TASK gives a regular Ge-Ge bond with added H near the interface of nitrided GeO<sub>2</sub> on Ge(001) (1.1 Å into the Ge from interface 2) (remark: one site in one model; a metastable level in HSE06; the passivant doesn't stay bonded at the defect; the defect moves or rebonds away from this site; the same calculation in HSE06 missed its lab check) a thermodynamic transition level ε(+1/0) relative to the Ge valence band maximum of 0.29 eV.